Computed values

| Compound | Space group | Case | Theory | Remark | Result | experimental value |
|---|---|---|---|---|---|---|
| CrNi3Zn2 | P4/mmm | - | rev-vdW-DF2 | - | calculated band gap 0.0 eV | - |
| NiO₆SeSr | P312 | - | HISS+SOC | - | mean electron effective mass 2.43 m_e | - |
| Al₂AsGa₂Sb₃ | P3m1 | - | HSE06 | - | lowest optical phonon at the zone centre (negative if imaginary) 42.19 cm⁻¹ | - |
| HgSe | P3₂21 | [11̄00] axis strained uniaxially by -0.75% | r²SCAN | - | lowest optical phonon at the zone centre (negative if imaginary) 29.75 cm⁻¹ | - |
| Cu₄SSe₇Sn₂Zn₂ | P1 | - | HSE06 | - | calculated band gap 0.8 eV | - |
| CrB-type GeY | Cmcm | (001)-plane biaxial strain: +1.6% | r²SCAN | - | lowest optical phonon at the zone centre (negative if imaginary) 103.6 cm⁻¹ | - |
| NbTi₅ | P6̄2m | - | PBEsol | without LO-TO splitting | highest zone-center phonon frequency 273 cm-1 | - |
| FrLi3S2 | P-3m1 | +2% biaxial strain in the (10-10) plane, other dimensions held | PBEsol | - | lowest optical phonon at the zone centre (negative if imaginary) -54.86 cm⁻¹; mean electronic relative permittivity 2.995; long-wavelength refractive index (mean over directions) 1.731 | - |
| F₃GeLi | R3m | - | r²SCAN | - | volume 13 Å³/atom | - |
| HfSiS4 | I41/amd | - | BEEF-vdW | - | formation energy -1.0 eV/atom | - |
| BiCaMgSbSr | Cmc2₁ | - | revTPSS | - | calculated smallest direct gap 0.717 eV | - |
| rock-salt SZr | - | - | r²SCAN | - | calculated band gap 0.0 eV | band gap 0 eV (NaCl type, a metal, no gap) |
| Ge₂Ru | C2/m | +1% strain along [100], no Poisson relaxation | r²SCAN | - | lowest optical phonon at the zone centre (negative if imaginary) 121.7 cm⁻¹ | - |
| Au₄BaO₄Sr | I4̄m2 | - | r²SCAN | - | mean electronic relative permittivity 6.001; long-wavelength refractive index (mean over directions) 2.450 | - |
| AgSSeY | Cmm2 | [010] axis strained uniaxially by +0.75% | PBEsol | - | lowest optical phonon at the zone centre (negative if imaginary) 41.27 cm⁻¹ | - |
| Si3Ge2Sn | I-4m2 | at 1 GPa | GFN1-xTB (tight binding) | - | volume 24 Å³/atom | - |